Simulation summary

According to r2SCAN, the Nb_Ga defect in beta-gallium(III) oxide (on the Ga site with 6 O neighbours at a mean 2.00 Å, net spin 0 μB at charge +2 and 1 μB at charge +1) has a mass-weighted displacement ΔQ between the charge states (+2/+1) of 1.83 amu^½ Å and a largest displacement of an atom between the charge states (+2/+1) of 0.12 Å.

According to r2SCAN+rVV10, a Si atom (bonded to N and 3 C) of intact adsorbed SiMe3(NMe2) on hydroxylated wurtzite ZnO(0001), with 5.6 bridging OH per nm² (coverage 0.92 per nm²) (remark: the slab has an unscreened polarization field; a bond of the surface opens) has a bond length Si-N of 1.80 Å, a shortest bond length Si-C of 1.86 Å, a longest bond length Si-C of 1.87 Å and a height above the adsorbate-free surface's top heavy atom of 2.1 Å.

According to r2SCAN, a H_i-Be_B pair in cubic boron arsenide (F-43m) (in its lowest form at each charge) (remark: the pair may not be bound; not checked against measurements) has a relaxation volume (charge -2, Fermi level at the valence band top) of 12.1 Å³, a relaxation volume (charge -2, Fermi level at the conduction band bottom) of 14.3 Å³, a slope of the formation energy with tensile biaxial strain in the (001) plane (charge -2, Fermi level at the valence band top, minimum over orientations) of -166 meV/%, a slope of the formation energy with tensile biaxial strain in the (001) plane (charge -2, Fermi level at the valence band top, maximum over orientations) of -157 meV/%, a slope of the formation energy with tensile strain under uniaxial stress along [110] (charge -2, Fermi level at the valence band top, minimum over orientations) of -110 meV/% and a slope of the formation energy with tensile strain under uniaxial stress along [110] (charge -2, Fermi level at the valence band top, maximum over orientations) of -54 meV/%.

At the HISS + one-dimensional multiphonon theory with HSE06 coupling level, the O_i defect in C-type yttria (net spin 1 μB at charge -1 and 0 μB at charge -2) (remark: one charge is never the lowest (negative U); the host also self-traps holes; from an extrapolated curve; near or past the s-wave limit, so it only shows fast capture; depends on where the coupling is taken; such values missed their lab check badly, and real capture can be far faster) shows a direct multiphonon capture cross-section at 300 K (hole capture at charge -2) of 4.9e-14 cm².

According to ωB97M-V/C-PCM//B3LYP-D4, the wet-etch step in which HF in water breaks the Ge-Si bond of the SiGe cluster model Ge(SiH3)(OH)2-SiH3 (6 further explicit waters, etchant at 1 mol/L, associative path) (remark: this method missed its lab check) has a Gibbs energy of the product complex relative to the separated reactants (25 °C) of -18.5 kJ/mol.

According to HSE06 on r2SCAN geometries, an O atom (bonded to 1 In, 2 Ga and 1 Zn; 2.90 Å from the defect) at interstitial H (charge -1; as H on metal; nearest metals In at 1.8 Å, In at 2.1 Å, Ga at 2.7 Å, Ga at 2.8 Å and In at 3.2 Å) in amorphous In-Ga-Zn oxide (In:Ga:Zn = 2:3:1) (remark: such values missed their lab check; a learned potential made the glass; the structure isn't a minimum in HSE06; usually not the lowest form at this charge; includes a lasting rearrangement of the glass; the sign means little, as η is near 1) has a quadrupole coupling C_Q of ¹⁷O of -2.69 MHz.

According to r2SCAN+rVV10, rutile TiO2 codoped with 2 Sc_Ti and 1 W_Ti per 16 f.u. (lowest arrangement found, stress-free, space group Cm) (remark: not checked against measurements; the rutile cell can't hold a distortion that may lower it) has a largest displacement of O from its ideal site of 0.16 Å.

At the G0W0@ωB97X-D3(BJ)//ωB97X-D3(BJ) level, gaseous BMe(OiPr) (name: isopropoxo(methyl)boron) (remark: not checked against measurements) shows a binding energy of occupied level 1 (counted from the highest, with levels of like energy grouped) of 7.4 eV, a binding energy of occupied level 2 (counted from the highest, with levels of like energy grouped) of 11.6 eV, a binding energy of occupied level 3 (counted from the highest, with levels of like energy grouped) of 12.0 eV, a binding energy of occupied level 4 (counted from the highest, with levels of like energy grouped) of 12.6 eV, a binding energy of occupied level 5 (counted from the highest, with levels of like energy grouped) of 13.1 eV and a binding energy of occupied level 6 (counted from the highest, with levels of like energy grouped) of 13.2 eV.

At the HSE06 level, a substitutional fluorine impurity (F_O) in an amorphous oxide of In and Ga in the atomic ratio 3:1 (at an O site originally bonded to Ga at 1.95 Å, In at 2.14 Å, In at 2.26 Å, In at 2.45 Å) (remark: a learned potential made the glass; not checked against measurements; one site in one model; includes a lasting rearrangement of the glass) shows a Fermi level, counted upwards from the conduction band minimum, at which the ion takes two electrons and parts into a neutral O vacancy and a distant ion (charge +1) of 0.98 eV.

According to r2SCAN+rVV10, polar orthorhombic (space group No. 29) HfO2 co-substituted with Al (3.12% of cation sites) and Sc (3.12% of cation sites) plus compensating O-site vacancies (1.56% of O sites) (stress-free, one quasi-random Hf30AlScO63 cell, single domain, axis 1 the long one and 3 along the polarization as counted from fluorite) (remark: not checked against measurements) has a piezoelectric constant d33 of -2.8 pm/V, a piezoelectric constant d31 of -2.2 pm/V, a piezoelectric constant d32 of -1.5 pm/V, a piezoelectric constant d15 of -1.7 pm/V, a piezoelectric constant d24 of 6.2 pm/V and a piezoelectric constant d33,f of a clamped film (along c) of -3.96 pm/V.

At the G0W0@r2SCAN + r2SCAN+rVV10 relaxation energies level, the Re_In defect in ordered In0.75Al0.25As (P-43m) (an ordered alloy) (remark: spin-orbit coupling matters here, and is left out; less sure for a partly filled d or f shell; not converged with the cell's size; not checked against measurements) shows a transition level above valence band (+1/0) of 0.62 eV.

According to r2SCAN on r2SCAN+rVV10 geometries, a free-standing (001) film of 6 cation layers cut from polar orthorhombic (Pca21) Hf0.5Zr0.5O2 (polar axis c, Hf and Zr in alternate planes, with 2 × (O added as a peroxide) on each face per 26 Å² cell, faces named by its polarization as cut) (remark: not checked against measurements; the film left that phase as it relaxed, and what it became depends on the search) has a vacuum level at the polarization's positive face minus that at its negative face of 0.02 eV.

At the r2SCAN+rVV10 level, initially unpassivated cobalt (0001) surface with chlorine adsorbed to an areal density of 6.3 atoms/nm² (0.63 nm² cell) (remark: from a provisional projection) shows a mean ICOHP of the intact back bonds to Co before the modification (surface Co bonded to 1 Cl of the added atoms) of -1.26 eV and a mean ICOHP of the intact back bonds to Co after the modification (surface Co bonded to 1 Cl of the added atoms) of -1.20 eV.

At the RPBE//rev-vdW-DF2 level, atomic F adsorbed on Ir(211) precovered with 12.8 F per nm² (1.09 nm² cell) (remark: the same calculation in rev-vdW-DF2 missed its lab check on clean surfaces) shows an adsorption energy (negative if bound) of -3.15 eV and a change in adsorption energy from the clean surface (positive if weaker) of 0.64 eV.

According to r2SCAN on r2SCAN+rVV10 geometries, a Cl atom (bonded to P; one of 3 alike) of intact adsorbed PCl3 on Ru(0001)-(1×1)-H with H in all fcc hollows (coverage 0.99 per nm²) has a Bader charge of Cl (ground state) of -0.54 e, a Bader charge of Cl (with the core hole, counting its charge) of 0.03 e and an adsorbate's gain of Bader electrons with the core hole (which overstates the charge transfer) of 0.71.

According to RPBE, diffusion of the pair of substitutional S and a vacancy on Si sites along the (011) twin boundary in C54 TiSi2 (with a the shortest axis and c the longest) (remark: not checked against measurements) has a segregation energy from the same defect in bulk TiSi2 (negative if bound) of -0.60 eV.

At the transition-state theory on PBEsol level, a single Nb adatom on the Rh(110) surface (remark: the same calculation in r2SCAN+rVV10 missed its lab check on barriers; the adatom is metastable, as it's lower once it enters or rearranges the surface) shows a rate per path of hopping in the easiest direction (25 °C) of 1.3e+07 s⁻¹, a rate per path of hopping in the easiest direction (100 °C) of 1.4e+08 s⁻¹, a rate per path of hopping in the easiest direction (250 °C) of 2.1e+09 s⁻¹ and a rate per path of hopping in the easiest direction (400 °C) of 9.3e+09 s⁻¹.

At the DD-PBE0 level, molecular O2 at an interstitial site in a-Ga-Zn-O (Ga:Zn atomic ratio 1:1) (mean over sites beside voids) (remark: a learned potential made the glass; not checked against measurements, and a related check on crystals missed) shows a transition level below conduction band (0/-2) of 1.47 eV, a transition level below conduction band (0/-1) of 1.50 eV and a transition level below conduction band (-1/-2) of 1.44 eV.

According to rev-vdW-DF2//r2SCAN+rVV10, the etch step (*N)3SiF + HF(g) + NH3(g) → (*N)2SiF2 + *NH + NH3(g) (HF breaking the Si-N back bond, with NH3 as the proton's relay) on a-Si3N4 slab carrying 4.3 F and 4.3 NH per nm² of surface (at the Si that starts bonded to F at 1.58, N at 1.73, N at 1.77 and N at 1.80 Å, whose 1.80 Å bond breaks, 1.16 nm² cell) (remark: not checked against measurements; its edge-sharing tetrahedra may be unusually reactive; one patch of a glass that a learned potential made; one site of one small amorphous model; the surface is metastable, as it has a lower form) has a reaction energy (from the separated reactants to the separated products) of -1.81 eV, a reaction energy (from the separated reactants to the adsorbed products, before desorption) of -2.37 eV and a desorption energy of the gaseous product of 0.56 eV.

According to r2SCAN-D4//ωB97X-D3(BJ), the gas-phase oxidative addition WCp2 + PH3 → WH(PH2)Cp2 (remark: the same calculation in ωB97M-V missed its lab check on activation energies; strong spin-orbit coupling is left out) has an activation enthalpy at 298 K (from separated reactants, triplet path) of 80.1 kJ/mol.

According to LAK on r2SCAN geometries, a Zn atom (with a share of the trapped electrons; neighbours O at 1.94, 1.95 and 2.01 Å; nearest metal In at 2.56 Å; 3.58 Å from the defect) at interstitial H (charge -1; as a hydroxyl; nearest metals Zn at 2.3 Å, Zn at 2.4 Å, Ga at 2.6 Å, Zn at 2.6 Å and In at 3.0 Å) in amorphous In-Ga-Zn oxide (In:Ga:Zn = 1:3:6) (remark: such values missed their lab check; a learned potential made the glass; metals trap two of the electrons, and in HSE06 such forms are almost never as stable as charge +1; includes a lasting rearrangement of the glass) has a quadrupole coupling C_Q of ⁶⁷Zn of 14.0 MHz and a field-gradient asymmetry η of 0.35.

According to ωB97M-V//r2SCAN+rVV10, the reaction O-H* + V(NMe2)4 → O-V(NMe2)3* + HNMe2 (first ligand exchange) on hydroxylated α-Al2O3(0001), with 15.3 bridging OH per nm² (1.37 nm² cell) (remark: not checked against measurements) has an adsorption energy before reaction (negative if bound) of -0.86 eV, a reaction energy (from the separated reactants to the separated products) of -0.80 eV, a reaction energy (from the separated reactants to the separated products, at the best site found) of -0.96 eV, a reaction energy (from the separated reactants to the adsorbed products, before desorption) of -1.37 eV and a desorption energy of the gaseous product of 0.57 eV.

At the rev-vdW-DF2//r2SCAN+rVV10 level, the reaction Ti* + SiBr4(g) → [1 Si in Ti's place]* + TiBr4(g) at a top Ti atom (originally bonded to 5 O) on bare anatase TiO2(101) surface (1.55 nm² cell) (remark: not checked against measurements) shows a reaction energy of the conversion of -0.32 eV.

According to ωB97X-D3(BJ), the gas-phase protolysis WO2Cl2 + HN(CH3)2 → WO2(N(CH3)2)Cl + HCl has an activation entropy at 298 K and 1 bar (from separated reactants, singlet path) of -164.8 J/(mol K) and a zero-point contribution to the activation enthalpy (from separated reactants, singlet path) of -10.1 kJ/mol.